[r2SCAN+rVV10] CdIn2SiAs4 (102) surface (I-42m), As-terminated, with CdIn2SiAs2 beneath, from the bulk band edges: CBM depth below vacuum = 4.6 eV
[HSE] BaPr2MnS5 (001) surface (I4/mcm), terminated by a half-occupied layer of BaMn, with 2 S beneath, from the bulk band edges (remark: 4f levels left out): ionisation energy = 4.0 eV
[HSE] SnP2N4 (010) surface (Cmm2), terminated by a half-occupied layer of SnN2, with 2 P beneath, from the bulk band edges: CBM depth below vacuum = 2.4 eV
[HSE] BaPbSi2O6 (Cmcm), (130) surface, ending in 2 O (out of Si2O2) over O, 2 Si (out of Si2O2) and Pb, from the bulk band edges: ionisation energy = 6.9 eV
[r2SCAN+rVV10 with HSE06 band edges] Ge2SiS4 (P21/c), substitutional N on the S site, site 4e at 0.19 0.62 0.71: number of unpaired electrons in the +1 charge state = 0.00, number of unpaired electrons in the 0 charge state = 1, number of unpaired electrons in the -1 charge state = 0.00
[r2SCAN with HSE06 band edges] RbNa2BO3 (Pmmn), Na self-interstitial, in the growth that favours it most: defect formation energy E^f for a mid-gap Fermi level = 1.13 eV
[r²SCAN] wurtzite GaN (P63mc), Ca on Ga's site next to Ca on Ga's site: metastable (-/0) CTL above the VBM = 0.18 eV
[r2SCAN with HSE06 band edges] LN-type ZnSnO3, Zn vacancy defect (remark: further charges may be stable): (2+/3+) CTL above the VBM = 0.53 eV, (2+/3+) CTL below the CBM = 2.61 eV, (-/2+) CTL above the VBM = 1.03 eV, (-/2+) CTL below the CBM = 2.11 eV, (2-/-) CTL above the VBM = 1.37 eV, (2-/-) CTL below the CBM = 1.77 eV